Simulation summary

* Au7CuAl2 (space group I4/mmm), (100) surface, 6.2 Å film: SG4 WF 4.61 eV
* LaPtSn (space group P31m), In substituting for Sn, 1 in 9: optB88-vdW D(E) averaged from about 0.4 eV below to about 0.4 eV above E_F 0.367 states/eV per atom
* tetragonal Mo4Nb (space group I4/m): MS0 D(E) averaged from about 0.4 eV below to about 0.4 eV above E_F 0.511 states/eV per atom
* Li2Cu2TiS4 (space group I-42m): HISS calculated E_g (direct) 3.268 eV, harmonic mean of the directional hole effective masses 0.812 m₀
* rhombohedral Te2As2Se (space group R-3m), sheet, 2-layer slab: mTASK calculated band gap 1.04 eV [measured: bulk Te2As2Se (amorphous): optical gap = 1.2 eV (absorption gap extrapolated to 0 K)]
* Mg7ZnO8 (space group P4/mmm), Ag substituting for Mg (site 4 of 4), 1 in 28: HSE06 calculated maximum gap around the Fermi energy 2.523 eV, calculated E_gap (HOMO-LUMO) 1.768 eV, total spin magnetic moment of the cell 1 Bohr magnetons, largest single-site spin moment (m_max) 0.494 Bohr magnetons
* tetragonal Al2CuIrRu2 (space group P4/mmm): PBEsol (remark: without LO-TO splitting) maximum zone-center phonon frequency (no LO-TO splitting) 387 1/cm
* rhombohedral Zn3Sc4Si (space group R-3m), neutral scandium-on-zinc antisite defect (next to 8 Sc, 3 Si and 3 Zn), 32-atom host supercell, chemical potentials taken from the elemental phases: r²SCAN E_form 1.41 eV
* hexagonal PtPdGe (space group P6_3mc), neutral missing germanium atom, periodic cell with 36 atoms: r²SCAN D(E) averaged from about 0.4 eV below to about 0.4 eV above E_F 0.347 states/eV per atom
* Hf5Ga2N3 (space group R-3m), neutral Hf vacancy (site 3 of 3), 40-atom cell: r2SCAN+SOC D(E) averaged from about 0.4 eV below to about 0.4 eV above E_F 0.322 states/eV per atom
* tetragonal Fe4YAs2 (space group P4_2/mnm): PBEsol+SOC magnetic moment 0.34 Bohr magnetons per atom
* cubic RaPo (space group Fm-3m), (0 0 1) surface, slab thickness = 14.6 Å: HSE06 average nearest-neighbor distance 3.641 Å, geometric slab thickness excluding atomic radii 11.11 Å, shortest interatomic distance 3.603 Å